Calculated properties

MACE-MPA-0 (machine-learned potential) gives MnNi$_{5}$ [No. 189] (-2.25% equibiaxial strain in (0001), other strain components zero) a strain energy of 16.13 meV atom⁻¹ and an avg. in-plane stress (+ = tension) of -11.06 GPa.
M06-HF gives MgHg$_{2}$S$_{3}$ [No. 9] a calculated band-gap energy of 6.17 eV.
DFT-r2SCAN gives BiIrF$_{6}$ [No. 148] an electron band mass of 0.89 m₀.
AM05 predicts that LuFeC2 [P4/nmm] (remark: doubtful: it includes the strain energy of another functional's geometry) has an E$_{form}$ of -0.24 eV atom⁻¹.